| Formula | Symmetry | Case | Functional | Remark | Result |
|---|---|---|---|---|---|
| Hf(Zr) substitutional point defect at the 180° domain wall with (100) wall plane in FE orthorhombic Pca2_1 Hf0.5Zr0.5O2 | - | no reversal of the tetragonal pattern, no shift between polar layers, [001]-ordered alternating cation planes, defect charge 0 e, site (0.5, 0, 0.5) in the nonpolar parent cell, areal defect density on the wall 1/(51 Å²) | LDA on r2SCAN+rVV10 geometries | not checked against measurements | size of its energy difference between the two domains 0.001 eV |
| Al3V | I4/mmm | D0_22 structure, 0.2 at.% excess V | r2SCAN + dilute-defect thermodynamics | this method missed its lab check on diffusion in compounds; a lower path may exist; uses lower magnetic states in which it wasn't relaxed | effective activation energy at 300 °C of diffusion by the divacancy, formation plus migration (in the basal plane) 5.68 eV; effective activation energy at 300 °C of diffusion by the V interstitial, formation plus migration (in the basal plane) 5.43 eV |
| amorphous InGaZnO4 | - | O atom (bonded to 1 In and 2 Ga; to 2 In and 2 Ga without the defect; 2.25 Å from the defect) at an O vacancy holding one H (charge +1; as H on metal; the missing O was bonded to 1 In and 2 Ga; nearest metals Ga at 1.9 Å, Ga at 2.1 Å, In at 2.3 Å, Zn at 2.8 Å and Zn at 3.1 Å) | HSE06 on r2SCAN geometries | such values missed their lab check; a learned potential made the glass; includes a lasting rearrangement of the glass | quadrupole coupling C_Q of ¹⁷O 5.43 MHz |
| LuAl | Pbcm | r2SCAN-optimized geometry with lattice parameters c < a < b | r2SCAN+SOC | - | mean Fermi velocity 2.94 ×10⁵ m/s |
| wurtzite GaN | P6_3mc | Ge_N center, lowest-energy configuration for each charge state | HSE06 hybrid DFT | not checked against measurements | transition level above valence band (0/-1) 1.90 eV; pressure coefficient of the transition level's height above the valence band (0/-1) 8 meV/GPa; pressure coefficient of the transition level's depth below the conduction band (0/-1) 31 meV/GPa |
| 2L-HfS2 (antiparallel, AbC AcB → AbC BaC sliding) | - | ε_xx = ε_yy = -4%, atomic planes listed from the bottom, A/B/C for anions and a/b/c for cations | rev-vdW-DF2 | not checked against measurements; sensitive to the choice of valence shells | energy of a shear domain wall (Frenkel-Kontorova model) 0.681 eV/nm; energy of a tensile domain wall (Frenkel-Kontorova model) 1.104 eV/nm; width of a tensile domain wall (Frenkel-Kontorova model) 7.97 nm |
| β-Ga2O3 (C2/m) with Sn on 4.17% of the Ga sites (1.6×10²¹ cm⁻³) | - | periodic array of neutral dopants, site beside 6 O, at the undoped r2SCAN lattice, site symmetry m, no spin-orbit coupling | LAK on r2SCAN geometries | the same calculation in HSE06 missed its lab check | optical effective mass of the electrons 0.485 m_e; unscreened plasma energy 2.12 eV |
| aqueous [Ta(H3SiO4)2(OH)3(H2O)] | - | distorted octahedral, singlet, ligand bound by 2 O, protonated at O ×6; ligand, in any protonation state: silicate | B3LYP-D4/C-PCM with no outer waters | - | shortest bond length from Ta to the ligand's O 1.956 Å; longest bond length from Ta to the ligand's O 1.972 Å; shortest bond length from Ta to hydroxide 1.913 Å; longest bond length from Ta to hydroxide 1.984 Å; bond length from Ta to water 2.338 Å |